DFT results

* TaSi2 (P6222), Na diffusion by exchange with a vacancy, on the Si sublattice, in a pair with one Si vacancy: optB86b-vdW on r2SCAN geometries (remark: not checked against measurements; activation energies built on it missed their lab check) diffusion barrier along [001] 1.29 eV, upper-bound activation energy for migration in three dimensions 1.54 eV, energy of the highest solute–vacancy exchange transition state above the lowest-energy solute–vacancy pair 0.09 eV
* Si2N2O (Cmc21), H-B pair (H(i)–B(Si)), charge +1, spin 1/2, about C1 symmetry, nucleus: N with 1 B at 1.52 Å and 2 Si at 1.73 to 1.74 Å, 2.57 Å from the atom with the most spin: r2SCAN on HSE06 geometries (remark: in a test radical the isotropic part was over 25% off the all-electron value) isotropic part of the nitrogen-14 hyperfine tensor 6.05 MHz, ¹⁴N dipolar HFCC A_dip (A∥ = A_iso + 2A_dip) 5.86 MHz
* gas-phase reaction WCl3Br⁻ → WCl3 + Br⁻: ωB97M-V//ωB97X-D3(BJ) (remark: not checked against measurements) ΔE of dissociation at 0 K 2.21 eV
* V8N (P42/mnm), crystal structure from r2SCAN: PBEsol + Boltzmann transport with a constant mean free path (remark: the same calculation in r2SCAN missed its lab check; so anisotropic that a polycrystal's value can lie far from the mean) ordinary RH at 295 K (H ∥ a, low-field limit, negative if electron-like) 1.54 ×10⁻¹⁰ m³/C, low-field ordinary RH (295 K, H ∥ c) 2.78 ×10⁻¹⁰ m³/C, ordinary RH at 295 K (low-field limit, directional average, negative if electron-like) 1.95 ×10⁻¹⁰ m³/C
* corundum (Al2O3), bismuth-for-aluminum substitution, defect conc. 1E20/cm³, charge 0: HSE06 (partly with r2SCAN force constants) + T-matrix and Boltzmann transport (remark: the same calculation in r2SCAN missed its lab check) mean defect scattering rate of 2 THz phonons 11 ns⁻¹, mean defect scattering rate of 3 THz phonons 510 ns⁻¹, mean defect scattering rate of 4 THz phonons 210 ns⁻¹, mean defect scattering rate of 6 THz phonons 130 ns⁻¹, mean defect scattering rate of 8 THz phonons 160 ns⁻¹, mean defect scattering rate of 12 THz phonons 220 ns⁻¹
* F-terminated amorphous HfO2 (6.7 F nm⁻²), surface Hf atom (bonded to 4 O and 2 F, and to O of the adsorbate; 3.4 Å below the adsorbate-free surface's top heavy atom) beside reacted MoO2Cl2 (split into ClMoO2 (on Hf and O) and Cl (on Hf)), coverage = 0.84/nm2: PBEsol ΔSCF on r2SCAN+rVV10 geometries (remark: its lab check passed, but had no case like this; one small patch, and a learned potential made the glass; the surface is metastable, as it has a lower form; its calibration, in a metal, may not carry over; other products may be lower; less sure for a transition metal in a compound) BE(Hf 4f7/2) relative to E_vac of the surface prior to adsorption (single-line experimental calibration) 22.33 eV
* dimerized Si(100) (2×1) fully covered by NH2/H pairs, one per dimer, with the NH2 groups in line along one side of the row, surface Si atom (bonded to 3 Si, and to Cl of the adsorbate; 1.7 Å below the adsorbate-free surface's top heavy atom) beside reacted SiH2Cl2 (split into ClH4NSi (with NH2 from the slab, with no bond to the surface) and Cl (on Si)), coverage = 0.85/nm2: HSE06 ΔSCF on r2SCAN+rVV10 geometries (remark: its lab check passed, but had no case like this; other products may be lower) BE(Si 2p3/2) relative to E_vac of the surface prior to adsorption (single-line experimental calibration) 104.44 eV, silicon 2p3/2 core-electron binding energy shift (ΔCEBE) from the same level in the substrate 1.09 eV
* free-standing (101)-oriented anatase TiO2 film (I41/amd, 4 cation layers thick), clean film held at +2% biaxial lattice strain: r2SCAN+rVV10 (remark: this method missed its lab check) percent change in the distance between cation planes 1 and 2 with respect to the bulk (counting inward from each surface and averaging the two) 0.4 %, percent change in the distance between cation planes 2 and 3 with respect to the bulk (counting inward from each surface and averaging the two) -0.4 %